Computed values

compound; symmetry; case; theory; remark; result
non-crystalline InGaZnO4; -; "O atom (bonded to 3 In and 1 Zn; 2.41 Å from the defect) at interstitial H (charge -1; as H on metal; nearest metals Zn at 1.6 Å, Zn at 1.8 Å, In at 2.7 Å, In at 2.7 Å and Zn at 3.2 Å)"; LAK on r²SCAN geometries; "such values missed their lab check; a learned potential made the glass; usually not the lowest form at this charge; includes a lasting rearrangement of the glass"; ¹⁷O quadrupolar coupling constant C_Q 2.80 MHz
quartz (silicon dioxide); P3221; F_i-F_i complex, charge -1, spin 1/2, about C1 symmetry, nucleus: Si with 2 F at 1.66 to 1.70 Å and 4 O at 1.68 to 1.85 Å, 1.85 Å from the atom with the most spin; HSE06; "this charge is never the stable one; HSE06, which gave the structure, may spread the hole too far"; "net spin within the atom's Voronoi cell -0.011 electrons; N_s↑ − N_s↓ in the atom's PAW sphere -0.002 electrons; net p-electron spin within the atom's projector augmented-wave sphere -0.006 electrons; N_d↑ − N_d↓ in the atom's PAW sphere -0.004 electrons"